First-principles data

[r2SCAN meta-GGA] Ge1 Si3 Sn4 [R3m], (0001) in-plane biaxial strain of +0.5%: N(E) within ~0.2 eV of EF = 0.138 states/eV per atom
[DFT (PBE)] Mg3Hg3As2P [P-6] (remark: doubtful): N(E) within ~0.2 eV of EF = 0.281 states/eV per atom